First-principles data

α-cristobalite SiO2(101) slab bearing 4.9 single silanols (≡Si-OH) per square nanometer of surface, band of the O-H stretch of weakly hydrogen-bonded OH bonded to Mo and Si (one mode per cell) at the reacting site after the step O-MoOCl3* + H → O-MoOCl2* + HCl (earlier: MoOCl4 binds at O-H and loses Cl as HCl), 1.6 nm² surface cell | GGA-PBEsol (remark: such values missed their lab check in r2SCAN+rVV10; the product may have lower forms) | harmonic vibrational wavenumber ν̃ 3432 1/cm